formula; symmetry; method; result
ScZnZr4; C2/c, #15; r2SCAN; "reflectance (450 nm) 55 %; reflectance (550 nm) 58 %; reflectance (633 nm) 61 %; reflectance (650 nm) 61 %"
Co2LaSi4Y; Pm, #6; r2SCAN; formation energy -0.71 eV per atom